First-principles data

PBEsol on HSE06 geometries gives the Mg$_{\mathrm{B}}$–Mg$_{\mathrm{B}}$ complex in hexagonal BN (at the measured lattice, charge -1, spin 1/2, about C1 symmetry, nucleus: Mg with 4 N at 1.92 to 2.27 Å, part of the defect, 1.92 Å from the atom with the most spin) (remark: this charge is never the stable one) a net spin on the atom (in its Voronoi cell) of 0.015 electrons.
DD-PBE0 on HSE06 geometries gives the Ba$_{\mathrm{Hf}}$–S$_{\mathrm{O}}$ complex in monoclinic HfO$_2$ (charge -1, spin 1/2, on the O site with 3 Hf at a mean 2.08 Å, about C1 symmetry, nucleus: Hf with 7 O at 2.05 to 2.29 Å, 3.39 Å from the atom with the most spin) (remark: this charge is never the stable one) a net spin on the atom (in its Voronoi cell) of -0.005 electrons.
r2SCAN on HSE06 geometries predicts that Ti$_{\mathrm{Zr}}$ in m-ZrO$_2$ (charge -1, spin 1/2, about C1 symmetry, nucleus: O with 3 Zr at 2.13 to 2.23 Å and 1 Ti at 2.18 Å, 2.18 Å from the atom with the most spin) has a net spin on the atom (in its Voronoi cell) of 0.016 electrons.
HSE06 hybrid DFT gives the F$_{\mathrm{O}}$–F$_{\mathrm{O}}$ complex in alpha-quartz GeO$_2$ (No. 152) (charge +1, spin 1/2, about C1 symmetry, nucleus: F with 1 Ge at 1.72 Å, part of the defect, 3.2 Å from the atom with the most spin) (remark: this charge is never the stable one) a net spin on the atom (in its Voronoi cell) of 0.000 electrons.
DD-PBE0 on HSE06 geometries gives Mn on Si's site in 3C-SiC (F-43m) (3C polytype, charge -1, spin 2, about Cs symmetry, nucleus: Si with 4 C at 1.82 to 1.89 Å, 3.11 Å from the atom with the most spin, mean of 2 alike) a net spin on the atom (in its Voronoi cell) of 0.026 electrons.
PBEsol on HSE06 geometries gives the W$_{\mathrm{Hf}}$–Y$_{\mathrm{Hf}}$ complex in Hf1 O4 Zr1 (No. 7) (polar orthorhombic phase, Hf and Zr in alternate (001) planes, charge 0, spin 1/2, about C1 symmetry, nucleus: Y with 7 O at 2.15 to 2.36 Å, part of the defect, 3.8 Å from the atom with the most spin) a net spin on the atom (in its Voronoi cell) of 0.003 electrons.
DD-PBE0 on HSE06 geometries gives the Fe$_{\mathrm{Ga}}$–Hf$_{\mathrm{Ga}}$ complex in β-Ga$_2$O$_3$ (No. 12) (charge +1, spin 5/2, on the Ga site with 6 O at a mean 2.00 Å and the Ga site with 6 O at a mean 2.00 Å, about C1 symmetry, nucleus: Fe with 6 O at 1.92 to 2.18 Å, part of the defect and with the most spin) a net spin on the atom (in its Voronoi cell) of 4.317 electrons.
r2SCAN on HSE06 geometries predicts that the Ti$_{\mathrm{Hf}}$–V$_{\mathrm{Hf}}$ complex in Hf1 O4 Si1 (No. 141) (charge -1, spin 1/2, about C1 symmetry, nucleus: Si with 4 O at 1.63 Å, 3.41 Å from the atom with the most spin) (remark: this charge is never the stable one) has a net spin on the atom (in its Voronoi cell) of -0.001 electrons.
DD-PBE0 on HSE06 geometries gives the Ge$_{\mathrm{Y}}$–Hf$_{\mathrm{Y}}$ complex in cubic Y$_2$O$_3$ (No. 206) (charge -1, spin 1/2, on the Y site with 6 O at a mean 2.28 Å and the Y site with 6 O at a mean 2.28 Å, about C1 symmetry, nucleus: Y with 6 O at 2.20 to 2.35 Å, 3.42 Å from the atom with the most spin) a net spin on the atom (in its Voronoi cell) of 0.055 electrons.
r2SCAN on HSE06 geometries predicts that the Sn$_{\mathrm{Si}}$–Cr$_{\mathrm{i}}$ complex in diamond cubic Si (No. 227) (charge +1, spin 5/2, about C2v symmetry, nucleus: Sn with 4 Si at 2.52 to 2.61 Å and 1 Cr at 2.84 Å, part of the defect, 2.84 Å from the atom with the most spin) has a net spin on the atom (in its Voronoi cell) of 0.054 electrons.
r2SCAN on HSE06 geometries predicts that the P$_{\mathrm{Ge}}$–O$_{\mathrm{i}}$ complex in zinc-blende SiGe (an ordered alloy, charge 0, spin 1/2, about Cs symmetry, nucleus: Si with 1 P at 2.31 Å and 3 Ge at 2.39 to 2.41 Å, 2.31 Å from the atom with the most spin) (remark: this charge is never the stable one; probably depends on the cell's size; sensitive to the k-mesh) has a net spin on the atom (in its Voronoi cell) of 0.052 electrons.
r2SCAN on HSE06 geometries gives the B$_{\mathrm{Si}}$–Hf$_{\mathrm{Si}}$ complex in beta-Si$_3$N$_4$ (charge 0, spin 1/2, about Cs symmetry, nucleus: Si with 4 N at 1.73 to 1.75 Å, 3.31 Å from the atom with the most spin, mean of 2 alike) a net spin on the atom (in its Voronoi cell) of 0.000 electrons.
HSE06 hybrid DFT gives the B$_{\mathrm{Ga}}$–V$_{\mathrm{Ga}}$ complex in zinc-blende GaAs (No. 216) (charge -2, spin 1/2, about Cs symmetry, nucleus: Ga with 4 As at 2.45 to 2.49 Å, 6.1 Å from the atom with the most spin, mean of 2 alike) a net spin on the atom (in its Voronoi cell) of 0.017 electrons, a net s spin on the atom (in its PAW sphere) of 0.003 electrons, a net p spin on the atom (in its PAW sphere) of 0.012 electrons and a net d spin on the atom (in its PAW sphere) of 0.001 electrons.
DD-PBE0 on HSE06 geometries predicts that the B$_{\mathrm{Si}}$–Zr$_{\mathrm{Si}}$ complex in alpha-quartz SiO$_2$ (No. 154) (charge 0, spin 1/2, about C1 symmetry, nucleus: Si with 4 O at 1.60 to 1.64 Å, 3.01 Å from the atom with the most spin) has a net spin on the atom (in its Voronoi cell) of -0.002 electrons.
DD-PBE0 on HSE06 geometries gives Ni$_{\mathrm{Si}}$ in N2 O1 Si2 (No. 36) (charge +1, spin 5/2, about C1 symmetry, nucleus: Si with 1 O at 1.61 Å and 3 N at 1.71 to 1.75 Å, 3.04 Å from the atom with the most spin, mean of 2 alike) a net spin on the atom (in its Voronoi cell) of 0.005 electrons.
HSE06 hybrid DFT predicts that Co$_{\mathrm{i}}$ in alpha-Ge (at the measured lattice, charge +1, spin 1, about Td symmetry, nucleus: Ge with 4 Ge at 2.44 to 2.45 Å, 4.98 Å from the atom with the most spin, mean of 4 alike) has a net spin on the atom (in its Voronoi cell) of -0.002 electrons, a net s spin on the atom (in its PAW sphere) of -0.001 electrons and a net p spin on the atom (in its PAW sphere) of -0.001 electrons.
HSE06 hybrid DFT gives Ir$_{\mathrm{Sn}}$ in cassiterite (SnO$_2$) (charge +1, spin 1, about D2h symmetry, nucleus: Sn with 6 O at 2.05 to 2.09 Å, 3.21 Å from the atom with the most spin, mean of 2 alike) a net spin on the atom (in its Voronoi cell) of -0.003 electrons, a net s spin on the atom (in its PAW sphere) of -0.003 electrons, a net p spin on the atom (in its PAW sphere) of -0.002 electrons and a net d spin on the atom (in its PAW sphere) of -0.001 electrons.
PBEsol on HSE06 geometries gives Mg on In's site next to P on In's site in zinc-blende InP (F-43m) (charge 0, spin 1/2, about C1 symmetry, nucleus: P with 1 P at 2.27 Å and 3 In at 2.61 to 2.65 Å, 4.05 Å from the atom with the most spin) a net spin on the atom (in its Voronoi cell) of 0.078 electrons.
DD-PBE0 on HSE06 geometries predicts that Hg on Ga's site in zinc-blende GaP (F-43m) (charge 0, spin 1/2, about Cs symmetry, nucleus: P with 4 Ga at 2.36 to 2.37 Å, 3.76 Å from the atom with the most spin, mean of 2 alike) (remark: probably depends on the cell's size; sensitive to the k-mesh) has a net spin on the atom (in its Voronoi cell) of 0.038 electrons.
r2SCAN on HSE06 geometries predicts that Ge on La's site next to interstitial O in hexagonal La2O3 (P-3m1) (charge +2, spin 1/2, about C1 symmetry, nucleus: La with 8 O at 2.31 to 3.20 Å, 2.58 Å from the atom with the most spin) has a net spin on the atom (in its Voronoi cell) of -0.003 electrons.
DD-PBE0 on HSE06 geometries predicts that the Cl$_{\mathrm{O}}$–Si$_{\mathrm{Al}}$ complex in α-Al$_2$O$_3$ (No. 167) (charge +1, spin 1/2, about C1 symmetry, nucleus: Cl with 3 Al at 2.12 to 2.23 Å and 1 Si at 2.38 Å, part of the defect, 2.38 Å from the atom with the most spin) (remark: this charge is never the stable one) has a net spin on the atom (in its Voronoi cell) of 0.105 electrons.
HSE06 hybrid DFT predicts that Ir$_{\mathrm{Ga}}$ in Ga1 In1 O4 Zn1 (No. 10) (Ga and Zn ordered in rows, charge 0, spin 1, about Cs symmetry, nucleus: Ir with 5 O at 2.02 to 2.10 Å, part of the defect and with the most spin) has a net spin on the atom (in its Voronoi cell) of 1.442 electrons, a net s spin on the atom (in its PAW sphere) of 0.098 electrons, a net p spin on the atom (in its PAW sphere) of 0.022 electrons, a net d spin on the atom (in its PAW sphere) of 1.308 electrons and a net f spin on the atom (in its PAW sphere) of 0.001 electrons.